First-principles data

| Formula | Case | Functional | Result |
|---|---|---|---|
| SiH(SiH3)2-Cl in water | reactant, before attack at the bond written as a dash | ωB97M-V/SMD//B3LYP-D4 | Wiberg bond index (WBI) for the Si-Cl bond to the departing group 0.83; partial charge on the central Si from IAO population analysis 0.42 e; intrinsic atomic orbital (IAO) charge of the departing chlorine -0.38 e; orbital energy of the HOMO -9.650 eV; LUMO eigenvalue (state may have diffuse character) 0.705 eV |
| second transition state in the aqueous cleavage of the Si-Cl bond of Si(OH)3-Cl by HF2⁻ | 3 further explicit waters, etchant at 1 mol/L, associative path; at this point: Si-Cl breaks | ωB97M-V/SMD//B3LYP-D4 | Wiberg bond index (WBI) for the Si-Cl bond to the departing group 0.35; partial charge on the central Si from IAO population analysis 1.88 e; intrinsic atomic orbital (IAO) charge of the departing chlorine -0.72 e |
| second transition state in the aqueous cleavage of the Si-Cl bond of Si(SiH3)3-Cl (a cluster model of silicon after a halogen's etch) by water (helped by NH3) | 3 further explicit waters, etchant at 1 mol/L, associative path; at this point: Si-Cl breaks and 2 H transfers | ωB97M-V/SMD//B3LYP-D4 | Wiberg bond index (WBI) for the Si-Cl bond to the departing group 0.20; partial charge on the central Si from IAO population analysis 0.40 e; intrinsic atomic orbital (IAO) charge of the departing chlorine -0.73 e |
| the first intermediate in the aqueous cleavage of the Si-Cl bond of SiCl2(OH)-Cl by water (helped by HF) | 3 further explicit waters, etchant at 1 mol/L, associative path; at this point: adduct | ωB97M-V/SMD//B3LYP-D4 | Wiberg bond index (WBI) for the Si-Cl bond to the departing group 0.81; partial charge on the central Si from IAO population analysis 1.43 e; intrinsic atomic orbital (IAO) charge of the departing chlorine -0.37 e |
| intermediate in the aqueous cleavage of the Si-Cl bond of Si(SiH3)3-Cl (a cluster model of silicon after a halogen's etch) by F⁻ | 2 further explicit waters, etchant at 1 mol/L, associative path; at this point: adduct | ωB97M-V/SMD//B3LYP-D4 | Wiberg bond index (WBI) for the Si-Cl bond to the departing group 0.24; partial charge on the central Si from IAO population analysis 0.47 e; intrinsic atomic orbital (IAO) charge of the departing chlorine -0.71 e; bond order (Wiberg) of the new Si–F linkage 0.46 |
| intermediate in the aqueous cleavage of the Si-Cl bond of SiH(SiH3)2-Cl (a cluster model of silicon after a halogen's etch) by F⁻ | 3 further explicit waters, etchant at 1 mol/L, associative path; at this point: adduct | ωB97M-V/SMD//B3LYP-D4 | Wiberg bond index (WBI) for the Si-Cl bond to the departing group 0.23; partial charge on the central Si from IAO population analysis 0.64 e; intrinsic atomic orbital (IAO) charge of the departing chlorine -0.70 e; bond order (Wiberg) of the new Si–F linkage 0.49 |
| aqueous SiCl(OH)2-Cl | before any attack on the bond shown by the dash | ωB97M-V/SMD//B3LYP-D4 | Wiberg bond index (WBI) for the Si-Cl bond to the departing group 0.86; partial charge on the central Si from IAO population analysis 1.62 e; intrinsic atomic orbital (IAO) charge of the departing chlorine -0.35 e; orbital energy of the HOMO -11.418 eV; LUMO eigenvalue (state may have diffuse character) 0.507 eV |
| intermediate in the aqueous cleavage of the Si-Cl bond of Si(OH)3-Cl by F⁻ | 3 further explicit waters, etchant at 1 mol/L, associative path; at this point: adduct | ωB97M-V/SMD//B3LYP-D4 | Wiberg bond index (WBI) for the Si-Cl bond to the departing group 0.45; partial charge on the central Si from IAO population analysis 1.84 e; intrinsic atomic orbital (IAO) charge of the departing chlorine -0.65 e; bond order (Wiberg) of the new Si–F linkage 0.48 |
| second transition state in the aqueous cleavage of the Si-Cl bond of SiH2(SiH3)-Cl (a cluster model of silicon after a halogen's etch) by water (helped by HF) | 3 further explicit waters, etchant at 1 mol/L, associative path; at this point: Si-Cl breaks and H transfer | ωB97M-V/SMD//B3LYP-D4 | Wiberg bond index (WBI) for the Si-Cl bond to the departing group 0.29; partial charge on the central Si from IAO population analysis 0.75 e; intrinsic atomic orbital (IAO) charge of the departing chlorine -0.67 e |
| the intermediate in the aqueous cleavage of the Si-Cl bond of Si(SiH3)3-Cl (a cluster model of silicon after a halogen's etch) by HF | 3 further explicit waters, etchant at 1 mol/L, associative path; at this point: adduct | ωB97M-V/SMD//B3LYP-D4 | Wiberg bond index (WBI) for the Si-Cl bond to the departing group 0.30; partial charge on the central Si from IAO population analysis 0.43 e; intrinsic atomic orbital (IAO) charge of the departing chlorine -0.68 e; bond order (Wiberg) of the new Si–F linkage 0.42 |
| the second transition state in the aqueous cleavage of the Si-Cl bond of SiCl3-Cl by water | 3 further explicit waters, in pure water, associative path; at this point: H transfer | ωB97M-V/SMD//B3LYP-D4 | Wiberg bond index (WBI) for the Si-Cl bond to the departing group 0.78; partial charge on the central Si from IAO population analysis 1.26 e; intrinsic atomic orbital (IAO) charge of the departing chlorine -0.39 e |
| the first transition state in the aqueous cleavage of the Si-Cl bond of SiCl(OH)2-Cl by F⁻ | 3 further explicit waters, etchant at 1 mol/L, associative path; at this point: Si-F forms | ωB97M-V/SMD//B3LYP-D4 | Wiberg bond index (WBI) for the Si-Cl bond to the departing group 0.81; partial charge on the central Si from IAO population analysis 1.60 e; intrinsic atomic orbital (IAO) charge of the departing chlorine -0.38 e; forming-bond Si–F Wiberg index 0.16 |
| second transition state in the aqueous cleavage of the Si-Cl bond of SiCl2(OH)-Cl by water | 3 further explicit waters, in pure water, associative path; at this point: H transfer | ωB97M-V/SMD//B3LYP-D4 | Wiberg bond index (WBI) for the Si-Cl bond to the departing group 0.56; partial charge on the central Si from IAO population analysis 1.49 e; intrinsic atomic orbital (IAO) charge of the departing chlorine -0.55 e |
| the second transition state in the aqueous cleavage of the Si-Cl bond of SiCl2(OH)-Cl by HF2⁻ | 3 further explicit waters, etchant at 1 mol/L, associative path; at this point: Si-Cl breaks | ωB97M-V/SMD//B3LYP-D4 | Wiberg bond index (WBI) for the Si-Cl bond to the departing group 0.32; partial charge on the central Si from IAO population analysis 1.55 e; intrinsic atomic orbital (IAO) charge of the departing chlorine -0.66 e |
| intermediate in the aqueous cleavage of the Si-Cl bond of SiCl2(OH)-Cl by F⁻ | 3 further explicit waters, etchant at 1 mol/L, associative path; at this point: adduct | ωB97M-V/SMD//B3LYP-D4 | Wiberg bond index (WBI) for the Si-Cl bond to the departing group 0.59; partial charge on the central Si from IAO population analysis 1.53 e; intrinsic atomic orbital (IAO) charge of the departing chlorine -0.55 e; bond order (Wiberg) of the new Si–F linkage 0.59 |
| intermediate in the aqueous cleavage of the Si-Cl bond of SiH2(SiH3)-Cl (a cluster model of silicon after a halogen's etch) by water (helped by HF) | 3 further explicit waters, etchant at 1 mol/L, associative path; at this point: adduct | ωB97M-V/SMD//B3LYP-D4 | Wiberg bond index (WBI) for the Si-Cl bond to the departing group 0.39; partial charge on the central Si from IAO population analysis 0.70 e; intrinsic atomic orbital (IAO) charge of the departing chlorine -0.62 e; bond order (Wiberg) of the new Si–O linkage 0.43 |